First-principles data

When As at infinite dilution in tetragonal NiFeSi$_4$ in P4/mmm is calculated with r²SCAN, the heat of solution of As is 0.56 eV, the heat of solution of As at saturation is 0.71 eV, the change of volume by one atom of As is 2.9 Å³ and the excess of the heat at saturation over that from the element is 0.14 eV.